Computed values

[transition-state theory on HSE06-D3(BJ)//r2SCAN+rVV10 with a CCSD(T) cluster correction] bare α-quartz SiO₂(0001), dangling bonds closed as Si–O–Si bridges, etch step (*O)3SiF + HF(g) → (*O)2SiF2 + *OH (HF breaking the Si-O back bond; once the site has reacted with 1 HF), 1.44 nm² surface cell (remark: r2SCAN+rVV10 missed its lab check on barriers): log10 reaction rate (s⁻¹ per free site, from gas, 1 Torr, 25 °C) = -15.4, log10 reaction rate (s⁻¹ per free site, from gas, 1 Torr, 250 °C) = -7.8, log10 reaction rate (s⁻¹ per free site, from gas, 1 Torr, 600 °C) = -3.6, log10 k (k in s⁻¹, reaction from the adsorbed state, 25 °C) = -9.9, log10 k (k in s⁻¹, reaction from the adsorbed state, 250 °C) = -0.7